Calculated properties

rSCAN predicts that strontium nickel phosphide (SrNi₂P₂) (#139) (remark: doubtful: it includes the strain energy of another functional's geometry) has a formation energy of -0.87 eV per atom.

hybrid DFT (HSE06) predicts that mercury(II) phosphide (#137) has a calculated band gap of 0.00 eV.

hybrid DFT (HSE06) predicts that the Ti-Ag-Au compound Ti₆AgAu (#200) (remark: doubtful: it includes the strain energy of another functional's geometry) has a formation energy of -0.13 eV per atom.

hybrid DFT (HSE06) predicts that wolframite-type nickel tungstate (+2% biaxial strain in the (010) plane, other dimensions held) has an onset of strong absorption (10 per μm) of 4.536 eV, a reflectance at 589 nm of 16.00 %, a refractive index at 589 nm of 2.333, an extinction coefficient at 589 nm of 0.000, a refractive index at 193 nm of 2.320 and an extinction coefficient at 193 nm of 1.469.

DFT (PBEsol) predicts that LiNbO3-type zinc metatitanate (#161) has an elastic constant C33 of 257.7 GPa, an elastic constant C44 of 65.57 GPa, a Poisson's ratio (Hill average) of 0.329, a longitudinal speed of sound in a polycrystal of 7.449 km/s, a transverse speed of sound in a polycrystal of 3.763 km/s and an elastic Debye temperature of 578.7 K.

TM gives UPt (Cmcm) (remark: doubtful: a label or description may not fit the structure that was computed) a magnetic moment of 0.54 μB per atom. In the lab, it shows a saturation moment per atom of 0.113 μB (CrB type).

DFT (PBEsol) gives L12 Cu₃Pd (#221) (+0.75% uniaxial strain along [110]) (remark: doubtful: the k-mesh, or the interpolation on it, may be too coarse) a density of states within about 0.2 eV of the Fermi level of 0.382 states/eV per atom and a mean Fermi velocity of 6.891 10⁵ m/s.

DFT (r2SCAN) gives GaGeNaSe₄ (#82) (on the lattice of AgGaGeSe4) a calculated band gap of 2.32 eV.

DFT (PBEsol) gives the Co-Cu-Al compound Co₂Cu₄Al (#12) (remark: doubtful) a largest spin moment on one atom of 0.876 μB.

PBEsol+SOC gives the Fe-Co-Al compound FeCo₃Al₄ (#123) a density of states within about 0.2 eV of the Fermi level of 0.520 states/eV per atom, a largest spin moment on one atom of 0.337 μB and a largest orbital moment on one atom, in size of 0.016 μB.

MACE-MPA-0+D3(BJ) (machine-learned potential) gives Ba3SiO (Imma) a formation energy of -1.30 eV per atom.

DFT (PBEsol) gives cesium gallium selenide (CsGaSe₂) (#15) a formation energy of -0.97 eV per atom.

DFT (PBEsol) predicts that CsGeI₆Sb (#162) has a formation energy of -0.75 eV per atom.

MACE-MPA-0 (machine-learned potential) gives the Fe-Rh-Pd compound FeRhPd (#129) an elastic constant C44 of 95.80 GPa, a Poisson's ratio (Hill average) of 0.316, a longitudinal speed of sound in a polycrystal of 5.181 km/s, a transverse speed of sound in a polycrystal of 2.686 km/s and an elastic Debye temperature of 370.2 K.

hybrid DFT (HSE06) gives the Ti-Pt-Li compound TiPt₃Li₂ (#65) a density of states within about 0.2 eV of the Fermi level of 0.253 states/eV per atom.

DFT (PBEsol) gives barium iron tantalate (#123) (+0.8% biaxial strain in the (001) plane) (remark: not the ground state) a density of states within about 0.2 eV of the Fermi level of 0.250 states/eV per atom, a spin polarisation near the Fermi level of -48.53 %, a largest spin moment on one atom of 3.356 μB, an energy relative to the unstrained cell of 1.566 meV/atom and a mean in-plane stress, positive in tension of 2.592 GPa.

r2SCANh gives yttrium molybdenum oxide (Y₂MoO₆) (#41) (on the lattice of Bi2MoO6) a calculated smallest direct gap of 3.933 eV.

DFT (r2SCAN) predicts that Fe5Sn (P-3m1) (-4.5% biaxial strain in the (0001) plane, other dimensions held) has a magnetic moment of 2.07 μB per atom.

DFT (r2SCAN) gives MoCr2Ge (Ama2) (at 3 GPa) a volume of 12.8 Å³ per atom.

MACE-MPA-0 (machine-learned potential) predicts that Mn2Ag (I4/mmm) (remark: not the ground state) has a volume of 14.7 Å³ per atom.

DFT (PBEsol) gives niobium tungsten vanadium oxide (Nb₂WVO₈) (#65) (remark: not the ground state; doubtful) a shear modulus (Hill average) of 102.4 GPa, a Young's modulus (Hill average) of 269.6 GPa, a Poisson's ratio (Hill average) of 0.317, a longitudinal speed of sound in a polycrystal of 7.463 km/s, a transverse speed of sound in a polycrystal of 3.866 km/s and an elastic Debye temperature of 577.8 K.

MS2 gives beryllium copper aluminum telluride (Be₂CuAlTe₄) (#121) a calculated smallest direct gap of 1.933 eV.

PBEsol+SOC gives LaGd2SnO (P4/mmm) (remark: not the ground state) a calculated band gap of 0.00 eV.

HISS gives the Ti-Pd-Pt-In compound Ti₃Pd₂PtIn₃ (#189) (+3.6% uniaxial strain along [0001]) a density of states within about 0.2 eV of the Fermi level of 0.272 states/eV per atom, a spin polarisation near the Fermi level of -72.86 % and a largest spin moment on one atom of 1.083 μB.